DFT results

a (V_N + 2H) defect near the interface of Al2O3 with the GaN(0001) substrate (1.5 Å into the GaN from interface 1, the Ga face, (0001), of GaN against Al2O3) was studied in HSE06 (remark: one site in one model; not checked against measurements), where its E_bind(2 H) referenced to free atoms, positive for binding, q = 0 for both initial and final states equals 4.10 eV, its E_bind(2 H) referenced to free atoms, positive for binding, q = -1 for both initial and final states equals 4.21 eV and its E_bind(2 H) referenced to free atoms, positive for binding, q = -2 for both initial and final states equals 4.50 eV.
Within r²SCAN+rVV10, an S vacancy decorated with 2 H atoms in the interfacial region of amorphous SiO2 on monolayer MoS2 (1.5 Å into the monolayer MoS2 from interface 1) (remark: one site in one model; a nearby site is lower; a lower state of another sort isn't counted; includes a wider rearrangement of the stack; not checked against measurements) is found to have an E_bind(2 H) referenced to free atoms, positive for binding, q = -2 for both initial and final states of 4.71 eV.
Within r2SCAN, a complex of one oxygen vacancy and 2 hydrogen atoms near the interface of amorphous Al2O3 with the β-Ga2O3(-201) substrate (0.7 Å into the amorphous Al2O3 from interface 2) (remark: one site in one model; a lower structure may be missing; not checked against measurements) is found to have an E_bind(2 H) referenced to free atoms, positive for binding, q = +2 for both initial and final states of 4.80 eV.
Within r2SCAN, an N vacancy with added 2 H near the interface of Si3N4 on the polar faces of GaN (1.4 Å into the GaN from interface 1, the Ga face, (0001), of GaN against Si3N4) (remark: one site in one model; the passivant doesn't stay bonded at the defect; its depth differs with its charge; not checked against measurements) is found to have an E_bind(2 H) referenced to free atoms, positive for binding, q = +3 for both initial and final states of 7.34 eV, an E_bind(2 H) referenced to free atoms, positive for binding, q = +2 for both initial and final states of 5.77 eV, a binding energy of 2 H atoms with respect to free atoms, positive for bound, Fermi level at the GaN valence-band edge of 7.14 eV and an energy gained on binding 2 isolated hydrogen atoms, Fermi level at mid-gap of GaN of 4.78 eV.
Within r2SCAN, O-deficient site (V_O) with 2 H added, close to the a-HfO2/a-SiO2 interface (1.2 Å into the amorphous HfO2 from interface 1) (remark: one site in one model; a nearby site is lower; a lower state of another sort isn't counted; a lower structure may be missing; the passivant doesn't stay bonded at the defect; not checked against measurements) is found to have an E_b relative to 2 free H atoms (positive if bound), E_F at the VBM of a-HfO2 of 9.15 eV.
Within HSE06, O-deficient site (V_O) with 2 H added, close to the a-La2O3/a-SiO2 interface (0.5 Å into the amorphous La2O3 from interface 1) (remark: one site in one model; its depth differs with its charge; not checked against measurements) is found to have an E_bind(2 H) referenced to free atoms, positive for binding, q = 0 for both initial and final states of 5.06 eV and a total binding energy with respect to 2 isolated H atoms (positive = stable), Fermi level at the a-La2O3 conduction band edge of 5.06 eV.
Within r²SCAN+rVV10, an O vacancy decorated with 2 H atoms in the interfacial region of amorphous Al2O3 on monolayer MoS2 (1.5 Å into the amorphous Al2O3 from interface 1) (remark: one site in one model; includes a wider rearrangement of the stack; a lower structure may be missing; the passivant doesn't stay bonded at the defect; an unsure charge correction; not checked against measurements) is found to have a binding energy (positive if bound) relative to 2 free H atoms (Fermi level at the VBM of monolayer MoS2) of 7.31 eV and a binding energy (positive if bound) relative to 2 free H atoms (Fermi level at mid-gap of monolayer MoS2) of 5.58 eV.